We ran r2SCAN for the defects, against the other code's G0W0 band edges on beta′-MoO3 (space group P21/c) and found that its n-type doping limit below the G0W0 CBM is -0.10 eV.

When tetragonal ordered PbZr0.5Ti0.5O3 (space group I4mm, No. 107) is calculated with r2SCAN for the defects, against the other code's G0W0 band edges, the n-type doping limit below the G0W0 CBM is 0.70 eV.